DFT results

The (001) facet of HfAs (space group Cmcm) (4.4 Å slab) was studied in optB86b-vdW, where its density of states within about 0.2 eV of the Fermi level equals 0.556 states/eV per atom.

Within DFT-HSE06, Li substituting for Ag (site 2 of 2) in 4H-Ag (space group P63/mmc) (1 in 36) is found to have a substitution energy of -0.53 eV.

In experiments on undoped BaSi2 (orthorhombic BaSi2 type, Pnma), the band gap is 1.3 eV (300 K, indirect). Y_Ba in cubic BaSi₂ (site fraction 1/8) was studied in DFT-HSE06, where its computed widest gap near the Fermi level equals 0.350 eV and its computed gap between filled and empty levels equals 0.000 eV.

Within DFT-HSE06, neutral Al_Zn in WZnAl₂ (space group I-4m2) (36-site supercell) is found to have a density of states within about 0.4 eV of the Fermi level of 0.090 states/eV per atom.

The (0001) facet of In₂Te₃ (space group R-3c) (6.7 Å slab) was studied in DFT-PBEsol, where its ionization energy equals 5.19 eV.

Zr substituting for Y in YScAg4 (space group P4/mmm) (1 in 4) was studied in r2SCAN+SOC, where its density of states within about 0.4 eV of the Fermi level equals 0.395 states/eV per atom.

Neutral V_Mg (site 2 of 3) in Sr₂Mg₄SnGe₃ (space group P-4m2) (30-site supercell) was studied in r2SCAN+SOC, where its density of states within about 0.4 eV of the Fermi level equals 0.340 states/eV per atom.

TiVAl₂ (space group P4/mmm) was studied in rev-vdW-DF2, where its density of states within about 0.4 eV of the Fermi level equals 0.795 states/eV per atom.